Simulation summary

* amorphous ternary oxide containing gallium and zinc in a mole ratio of 1 to 1, Zn atom (bonded to 4 O; 2.70 Å from the defect) at interstitial H (charge +1; as a hydroxyl; nearest metals Zn at 2.2 Å, Zn at 2.5 Å, Ga at 2.7 Å, Zn at 2.7 Å and Ga at 2.8 Å): DFT-r2SCAN (remark: not checked against measurements; a learned potential made the glass; includes a lasting rearrangement of the glass; without the cell's charged background, about 0.2 eV higher per unit of positive charge; with the core hole its sign may differ) initial-state chemical shift of the Zn 1s binding energy from its mean in the defect-free film 0.06 eV, initial-state Zn 1s core-level binding energy shift relative to the same atom in the defect-free structure 0.21 eV
* diffusion of the interstitial F along the Σ9 (221)[1-10] symmetric tilt grain boundary in CsCl-type NiAl: RPBE (remark: not checked against measurements) migration barrier along [1$\bar{1}$0] 0.66 eV, migration barrier along [11$\bar{4}$] 2.16 eV, minimum migration barrier over directions, relative to the bulk value 0.35 eV, migration barrier in the easiest direction minus the bulk's, plus the segregation energy -1.76 eV